Computed values

## FeRh2In in P4/mmm
r2SCAN meta-GGA results
lowest optical phonon at the zone centre (negative if imaginary): 133.2 cm⁻¹

## In2Al2AsSb3 in P-4m2
HSE06 hybrid DFT results
theoretical band gap: 0.97 eV

## MnV3Se8 in P-3m1
HSE06 hybrid DFT results
density of states within about 0.4 eV of the Fermi level: 0.286 states/eV per atom
spin polarisation near the Fermi level: 56.53 %
largest spin moment on one atom: 3.614 μB

## NbMoN in P4/nmm
r2SCAN meta-GGA results
formation energy: -0.90 eV/atom

## Ta3W5 in Im-3m
r2SCAN+rVV10 results
volume: 16.4 Å³/atom

## CsRbLi2S2 in P4mm
r2SCAN meta-GGA results
remark: doubtful
mean electron effective mass: 0.52 m_e

## KRb2BiF6 in R3
DFT (PBEsol) results
static dielectric constant: 6.3

## InGa5P3Sb3 in P3m1
HSE06 hybrid DFT results
remark: without LO-TO splitting
highest zone-center phonon frequency: 361 cm-1

## LiYSeTe in P3m1
PET-MAD-S 1.6 (machine-learned potential) results
remark: without LO-TO splitting
highest zone-center phonon frequency: 346 cm-1

## InGaTe2 in P3m1
PET-OMat-S+D3(BJ) (machine-learned potential) results
volume: 32.4 Å³/atom

## KLi2F3 in Immm, +0.8% biaxial strain parallel to (010)
evGW0@PBEsol results
theoretical band gap: 11.69 eV

## Zr3TiS8 in R-3m
r2SCAN meta-GGA results
transverse speed of sound in a polycrystal: 2.974 km/s
elastic Debye temperature: 345.7 K

## GaAlNP in P3m1, [11-20] axis strained uniaxially by -1.5%
DFT (PBEsol) results
remark: without LO-TO splitting
highest zone-center phonon frequency: 703 cm-1

## NbVB8 in C2/m
mTASK results
density of states within about 0.2 eV of the Fermi level: 0.283 states/eV per atom

## Ga6Se5S in P3m1
r2SCAN+D3(BJ)-ATM results
theoretical smallest direct gap: 1.491 eV

## InAl4As2Sb3 in Cm, -1% uniaxial strain along [010]
PET-OMAD-S+D3(BJ) (machine-learned potential) results
lowest optical phonon at the zone centre (negative if imaginary): 37.50 cm⁻¹